{"formula": "amorphous phase of InGaZnO4 (3 K/ps quench)", "case": "O atom (neighbours Ga at 1.84 Å (which has 4 O), Ga at 1.86 Å (4 O), In at 2.19 Å (5 O)), quenched sample no. 2, free of defects", "xc": "r2SCAN ΔSCF", "remark": "not checked against measurements; a learned potential made the glass", "O 1s chemical shift in binding energy, referenced to the average of all O sites in the defect-free film [eV]": 0.39}